First-principles data

the reaction Ta(CH3O)(NH2)* → Ta(CH3O)(NH)* + H* on N-terminated ε-TaN(10-11) by RPBE//rev-vdW-DF2 (remark: this method puts whole depositions too far uphill) → ΔEr (each adsorbed species calculated separately) -0.96 eV
the aqueous cleavage of the Si-N bond of Si(OH)3-NHSiH3 (a cluster model of silicon nitride) by HF, no further explicit waters, etchant at 1 mol/L, associative path by r²SCAN-D4/SMD//B3LYP-D4 (remark: this method missed its lab check; the change with temperature is unreliable; ωB97M-V's Si-N barriers are far below those from measured etch rates) → log10(k_Eyring/s⁻¹) per bond at 80 °C with 1 mol/L etchant 5.3